NbTaCSe$_{2}$, 2D sheet, parallel-stacked bilayer, Se on top of Se; r2SCAN+D3(BJ) (remark: doubtful); E$_{vac}$ − E$_{F}$ 5.14 eV